Formula, Space group, Functional, Volume [Å³ per atom]
TaMn5, Cmmm, PBEsol, 11.9
TiCuAl3, P3m1, EAM (force field), 17.6